First-principles data

We ran LDA on Po6Bi4As2Se3 in C2/m (remark: doubtful: it includes the strain energy of another functional's geometry) and found that its energy of mixing from Po2As2Se and Po2Bi2Se in the R-3m structure is 29.83 meV/atom.